{"formula": "FeCrTeO6", "sg": "P42nm", "xc": "spin-polarised G0W0 from r²SCAN (with r²SCAN+U's spin-orbit coupling added)", "CBM spin splitting (G0W0+SOC, r²SCAN starting point) [eV]": 0.82, "E_g (r²SCAN+G₀W₀+SOC) [eV]": 2.22, "position of the lowest empty d state relative to the CBM from r²SCAN-based G₀W₀ with spin-orbit coupling [eV]": 0.00}
{"formula": "tetragonal FeZrTaO6", "sg": "P4_2nm", "xc": "spin-polarised G0W0 from r²SCAN (with PBEsol+U's spin-orbit coupling added)", "CBM spin splitting (G0W0+SOC, r²SCAN starting point) [eV]": 0.00, "E_g (r²SCAN+G₀W₀+SOC) [eV]": 3.41, "position of the lowest empty d state relative to the CBM from r²SCAN-based G₀W₀ with spin-orbit coupling [eV]": 0.00}